At the r2SCAN level, a N interstitial defect in Ac5Si4 in P6/mmm shows a N binding energy (one added atom) of 2.59 eV, a volume occupied by a single inserted N atom of 1.3 Å3 and a net cell magnetic moment change ΔM for one added N atom of -1.07 Bohr magnetons.

According to r2SCAN, a N interstitial defect in SrLaSc3RuSn2 in Pnma has a N binding energy (one added atom) of 2.65 eV, a volume occupied by a single inserted N atom of 5.8 Å3 and a net cell magnetic moment change ΔM for one added N atom of 0.00 Bohr magnetons.